DFT results

We ran r²SCAN on interstitial Pt in ZrSiO4 [I41/amd] and found that its platinum Bader net charge at a total defect charge of -3 is -1.15 e and its platinum Bader net charge at a total defect charge of -4 is -1.71 e.